{"compound": "Heusler HfCu2Al", "system": "gold dopant on a copper site, 1 out of 16", "method": "SOGGA", "density of electronic states g(E) within roughly 0.4 eV on either side of the Fermi level [states/eV per atom]": 0.293}
{"compound": "Pt6CuSb", "space_group": "P4/mmm, No. 123", "system": "cobalt dopant on a platinum site (next to 4 Cu and 8 Pt), 1 out of 24", "method": "r²SCAN", "unit cell dimension a [Å]": 3.938, "lattice constant c [Å]": 7.950, "average of the 12 shortest interatomic distances from the doping site [Å]": 2.713, "change in average atomic volume [%]": -0.515}
{"compound": "Cu3Au-type PtNi3", "method": "HSE06", "theoretical band-gap energy [eV]": 0.00}
{"compound": "PdNi2Sn4", "space_group": "C2/m, No. 12", "method": "MACE-MPA-0 (machine-learned potential)", "ΔEf [eV per atom]": -0.32}
{"compound": "BaPbF6", "space_group": "R-3m, No. 166", "system": "neutral hydrogen in an interstitial position, 24-atom simulation cell, with respect to the elemental phases", "method": "r²SCAN", "ΔEf [eV]": 0.09}
{"compound": "Cs2SbOF5", "space_group": "I4mm, No. 107", "system": "(100) surface, 12.6 Å thick", "method": "SevenNet-0 (machine-learned potential)", "surface energy γ [J m⁻²]": 0.11}
{"compound": "Pt7Ag6", "space_group": "R-3m, No. 166", "system": "neutral silver antisite on the platinum site (6-fold site), supercell of 52 atoms, under silver-rich conditions", "method": "PET-OMat-S (machine-learned potential)", "ΔEf [eV]": 0.29}
{"compound": "Sr2Ni3", "space_group": "Cmce, No. 64", "system": "(110) surface, 4.5 Å thick", "method": "rev-vdW-DF2", "density of electronic states g(E) within roughly 0.4 eV on either side of the Fermi level [states/eV per atom]": 1.646}
{"compound": "CdHg3ZnS5", "space_group": "Cm", "system": "neutral S vacancy (site 2 of 5), 30-atom cell, from the pure elements", "method": "HSE06", "remark": "doubtful: it includes the strain energy of another functional's geometry", "ΔEf [eV]": 1.75}
{"compound": "Ge3AsP2", "space_group": "C2/m, No. 12", "method": "HSE06+D3(BJ)", "theoretical largest Eg near the Fermi energy [eV]": 1.362, "theoretical HOMO-LUMO gap [eV]": 1.362}
{"compound": "AgAuCuSn", "system": "thin film exposing the (010) face, film thickness ~9 Å, plane indexed on the ordered lattice, Ni replacing the outermost Ag atoms", "method": "r²SCAN", "electron work function [eV]": 4.63}
{"compound": "RuCoPbO6", "space_group": "P312, No. 149", "method": "CHGNet 0.3.0 (machine-learned potential)", "bulk modulus B0 [GPa]": 38}
{"compound": "Ca2NbN3", "space_group": "C2/c, No. 15", "system": "(001) surface, 5.3 Å thick", "method": "r²SCAN", "surface energy γ [J m⁻²]": 1.33}
{"compound": "Ca2LaIn9", "space_group": "P4/mmm, No. 123", "system": "mercury dopant on an indium site (site 4 of 4), 1 out of 18", "method": "HSE06", "density of electronic states g(E) within roughly 0.4 eV on either side of the Fermi level [states/eV per atom]": 0.419}
{"compound": "wurtzite-stannite Ag2HgSnSe4", "system": "antimony dopant on a silver site, 1 out of 8", "method": "LDA", "remark": "doubtful: it includes the strain energy of another functional's geometry", "substitution energy [eV]": 1.01}
{"compound": "FeCo2B4", "space_group": "Immm, No. 71", "method": "PET-OMat-S (machine-learned potential)", "cell volume per atom [Å³/atom]": 7.6}
{"compound": "PdAg2", "space_group": "Pnma, No. 62", "system": "neutral vacancy on the silver sublattice (site 2 of 2), supercell of 36 atoms, under palladium-rich conditions", "method": "PET-OMat-S (machine-learned potential)", "ΔEf [eV]": 0.86}
{"compound": "HfCo2Ga", "space_group": "P63/mmc, No. 194", "system": "tungsten dopant on a hafnium site, doped with 12.5% tungsten", "method": "r²SCAN", "density of electronic states g(E) within roughly 0.4 eV on either side of the Fermi level [states/eV per atom]": 1.006}
{"compound": "Ti3SnC", "space_group": "P4/mbm, No. 127", "system": "(100) surface, 5.9 Å thick", "method": "HSE06", "density of electronic states g(E) within roughly 0.2 eV on either side of the Fermi level [states/eV per atom]": 0.816}
{"compound": "Hf5Pt3", "space_group": "I4/mcm, No. 140", "system": "neutral vacancy on the hafnium sublattice (4-fold site), supercell of 32 atoms, under hafnium-rich conditions", "method": "r2SCAN+SOC", "remark": "doubtful: it includes the strain energy of another functional's geometry", "ΔEf [eV]": 1.65}
{"compound": "TiPt4S3Se7", "space_group": "Cm", "system": "Sb substituting for Se (site 5 of 7), 7.14% Sb", "method": "r2SCAN+D3(BJ)", "unit cell dimension a [Å]": 12.49, "b [Å]": 3.648, "lattice constant c [Å]": 13.57, "average of the 3 shortest interatomic distances from the doping site [Å]": 2.660, "change in average atomic volume [%]": -0.883}
{"compound": "Ca2Ni2OF11", "space_group": "P1, No. 1", "system": "close dopant pair", "method": "PBEsol", "remark": "doubtful: the cell isn't fully relaxed", "theoretical largest Eg near the Fermi energy [eV]": 0.317, "theoretical HOMO-LUMO gap [eV]": 0.317}
{"compound": "BaNiSi", "space_group": "P4/nmm, No. 129", "system": "(101) surface, 11.1 Å thick", "method": "rMS-RPBEl", "electron work function [eV]": 2.92}
{"compound": "Zr3W3Al2C4", "space_group": "P3m1, No. 156", "system": "neutral vacancy on the aluminum sublattice (next to 6 Al, 3 W and 3 Zr), 48-atom simulation cell, with respect to the elemental phases", "method": "HSE06", "remark": "doubtful: it includes the strain energy of another functional's geometry", "ΔEf [eV]": 3.55}
{"compound": "Sr2Au3Ga6", "space_group": "P-62m", "system": "(10-10) surface, 6.8 Å film", "method": "r2SCAN+rVV10", "remark": "doubtful: it includes the strain energy of another functional's geometry", "surface energy γ [J m⁻²]": 1.05}
{"compound": "NiAl4", "space_group": "I4/mmm, No. 139", "system": "(110) surface, 5.9 Å thick", "method": "HSE06", "theoretical band-gap energy [eV]": 0.00}
{"compound": "MgPd5Zn2", "space_group": "I4/mmm, No. 139", "method": "BEEF-vdW", "density of electronic states g(E) within roughly 0.2 eV on either side of the Fermi level [states/eV per atom]": 0.215}
{"compound": "FeAl2", "space_group": "Fddd, No. 70", "system": "neutral vacancy on the aluminum sublattice, 48 atoms/cell", "method": "r²SCAN", "remark": "doubtful", "average outward displacement of the defect's nearest neighbors [Å]": -0.073, "maximum host-atom displacement [Å]": 0.202}
{"compound": "Co3Ni2Si5", "space_group": "P4/mmm, No. 123", "method": "PBEsol", "bulk modulus B0 [GPa]": 218}
{"compound": "PtNb2Se6", "space_group": "C2/m, No. 12", "system": "free-standing 2D crystal, 2L", "method": "BEEF-vdW", "density of electronic states g(E) within roughly 0.2 eV on either side of the Fermi level [states/eV per atom]": 0.204}
{"compound": "Ta2WCo9", "system": "thin film exposing the (0001) face, approx. thickness: 12 Å, orientation: {111} (parent cubic basis), substitution: Rh for outermost Co", "method": "r²SCAN", "electron work function [eV]": 5.21}
{"compound": "TaMo5", "space_group": "P-3m1", "system": "(11-20) surface, 8.9 Å film", "method": "HSE06", "remark": "doubtful", "density of electronic states g(E) within roughly 0.2 eV on either side of the Fermi level [states/eV per atom]": 0.535}